Calculated properties

When the (110) surface of NbN (I41md) (4.1 Å film) is calculated with PW91, the work function is 2.93 eV. In experiments on NbN (phase not stated), the work function is 3.92 eV.